Calculations on Hg₂CdTe₂Se [Cmc2₁, #36] with r2SCAN with spin–orbit coupling (remark: The undoped crystal's own electrons and holes change the coefficient by 10 μV/K or more up to 10¹⁹ per cm³ at 300 K, up to 10²⁰ at 600 K and up to 10²⁰ at 900 K, and the second set's often at heavier doping and lower temperature too. Those values, of which some even have their sign reversed, hang on the gap, and on giving electrons and holes the same relaxation time. r2SCAN can close a real gap. HSE06 gives these bands a gap of 0.25 eV) yield an intrinsic Seebeck coefficient at 300 K with DOS scattering of -57 uV/K, an intrinsic Seebeck coefficient at 600 K with DOS scattering of -38 uV/K and an intrinsic Seebeck coefficient at 900 K with DOS scattering of -35 uV/K.